Q: What does DFT-r2SCAN give for the (010) facet of HfNiCu2 intermetallic [Pmmn] (spin-unpolarized)?
A: The surface energy is 1.9 J/m2.

Q: What does DFT-r2SCAN give for the (210) surface of Mn8CoNi3Al4 [P-43m]?
A: The surface energy is 2.0 J/m2.

Task: estimate the DFT-r2SCAN result for the (010) facet of RhTa7Nb7ReO40 [Cm].
Answer: surface energy 1.1 J/m2

Task: estimate the DFT-r2SCAN result for the (131) facet of potassium copper silicide (KCu5Si3) [Cmcm] (remark: perhaps lowered by a distortion).
Answer: surface energy 1.0 J/m2

Q: What does DFT-r2SCAN give for the (110) facet of Ag2HgSiSeS3 [Cm]?
A: The surface energy is 0.3 J/m2.

Task: estimate the DFT-r2SCAN result for the (211) facet of cobalt iron silicide (Co2FeSi) [Fm-3m].
Answer: surface energy 2.7 J/m2

Task: estimate the DFT-r2SCAN result for the (001) facet of calcium iridium silicide (CaIrSi) [P4/nmm].
Answer: surface energy 0.5 J/m2

Q: What does DFT-r2SCAN give for the (101) surface of Co2SiP [P21/m] (no spin)?
A: The surface energy is 2.3 J/m2.

Task: estimate the DFT-r2SCAN result for the (11-20) facet of La3Mg3Ni2Cu intermetallic [P-62m] (spin-unpolarized).
Answer: surface energy 0.9 J/m2

Task: estimate the DFT-r2SCAN result for the (001) facet of barium tungsten oxide (Ba4WO7) [P21].
Answer: surface energy 0.6 J/m2

Q: What does DFT-r2SCAN give for the (211) facet of Ni3Sn intermetallic [Pmmn] (spin-unpolarized)?
A: The surface energy is 1.8 J/m2.

Q: What does r2SCAN+rVV10 give for the (001) surface of Zr4Ti2SnTcSe16 [C2/m]?
A: The surface energy is 0.2 J/m2.

Task: estimate the r2SCAN+rVV10 result for the (101) facet of thallium thorium telluride (Tl2ThTe3) [P21/m] (remark: perhaps lowered by a distortion).
Answer: surface energy 0.3 J/m2

Q: What does DFT-r2SCAN give for the (110) facet of manganese platinum antimonide (Mn5Pt5Sb4) [I-4]?
A: The surface energy is 0.6 J/m2.

Task: estimate the DFT-r2SCAN result for the (110) facet of KLa3S2F6 [P4mm] (remark: may be polar).
Answer: surface energy 1.6 J/m2

Task: estimate the DFT-r2SCAN result for the (0001) surface of YTiNb2S6 [P6322].
Answer: surface energy 1.1 J/m2

Q: What does DFT-r2SCAN give for the (021) facet of Zn15Sn(CN2)16 [C2]?
A: The surface energy is 0.3 J/m2.

Q: What does r2SCAN+rVV10 give for the (01-2) surface of CNS2F5 [P-1]?
A: The surface energy is 0.1 J/m2.

Q: What does DFT-r2SCAN give for the (310) facet of Ti3Al7 intermetallic [C2/m]?
A: The surface energy is 1.8 J/m2.

Q: What does DFT-r2SCAN give for the (01-11) facet of thallium iridium oxide (Tl2Ir2O7) [P3121]?
A: The surface energy is 1.3 J/m2.

Task: estimate the DFT-r2SCAN result for the (011) surface of Rh2GeSb [Pmc21].
Answer: surface energy 1.4 J/m2

Q: What does DFT-r2SCAN give for the (110) facet of TiMnAl intermetallic [Imma]?
A: The surface energy is 1.9 J/m2.

Q: What does r2SCAN+rVV10 give for the (401) surface of KSc3O5 [C2/m]?
A: The surface energy is 0.9 J/m2.

Q: What does DFT-r2SCAN give for the (001) facet of FeCo2Pd3 intermetallic [P4/mmm]?
A: The surface energy is 1.7 J/m2.

Task: estimate the DFT-PBEsol result for the (111) facet of Sc4Ti4WRu6Ir [Fm-3m].
Answer: surface energy 2.4 J/m2

Q: What does DFT-r2SCAN give for the (100) facet of scandium titanium nitride (Sc2Ti6N7) [Fm-3m]?
A: The surface energy is 1.6 J/m2.

Task: estimate the DFT-r2SCAN result for the (101) facet of actinium hafnium sulfide (Ac2HfS5) [Pnma].
Answer: surface energy 0.7 J/m2

Q: What does r2SCAN+U+rVV10 give for the (010) facet of Ni(NO3)2 [P-1]?
A: The surface energy is 0.3 J/m2.

Task: estimate the DFT-r2SCAN result for the (101) facet of erbium rhodium silicide (ErRh3Si2) [Imma].
Answer: surface energy 1.9 J/m2

Q: What does r2SCAN+rVV10 give for the (0001) facet of potassium scandium sulfide (K7Sc15S18) [P31m]?
A: The surface energy is 0.1 J/m2.

Task: estimate the r2SCAN+rVV10 result for the (01-12) facet of scandium titanium nitride (Sc5Ti3N8) [R-3m].
Answer: surface energy 1.7 J/m2

Task: estimate the r2SCAN+rVV10 result for the (111) facet of sodium calcium yttrium telluride (NaCa2YTe4) [P2/m].
Answer: surface energy 0.4 J/m2